When ZrTiPd in Amm2 is calculated with DFT (r2SCAN), the plasma frequency is 1.82 eV, the rms Fermi velocity is 1.42 ×10⁵ m/s, the resistivity times mean free path is 23.0 ×10⁻¹⁶ Ω m², the lowest plasma frequency is 1.55 eV, the highest plasma frequency is 1.98 eV and the resistivity times mean free path along best axis is 20.2 ×10⁻¹⁶ Ω m².
When Ag3Cu2F7 in I4/mmm is calculated with DFT (r2SCAN), the elastic constant (C11) is 95.8 GPa, the elastic constant (C12) is 65.7 GPa, the elastic constant (C13) is 78.9 GPa, the elastic constant (C33) is 138 GPa, the elastic constant (C44) is 5.8 GPa and the elastic constant (C66) is 15.2 GPa.
We ran DFT (r2SCAN) on Ni2Be4Si in P6_3mc and found that its permittivity at 633 nm (ε1) is 6.1 and its permittivity at 633 nm (ε2) is 29.
We ran r2SCAN+rVV10 on Y6Bi5Se in C2/m and found that its band centre from the Fermi level (filled shells, Se 4p) is -4.68 eV.